{"formula": "methylated amorphous SiO2 (a model of SiOCH), with 2.8 Si-CH3 and 1.4 OH per nm²", "case": "MoF6 adsorbed, 1.45 nm² cell", "xc": "HSE06-D3(BJ)//r2SCAN+rVV10", "remark": "not checked against measurements; one patch of a glass that a learned potential made; the slab may have a lower form", "adsorption energy for molecular (undissociated) adsorption, negative if favourable [eV]": -0.56}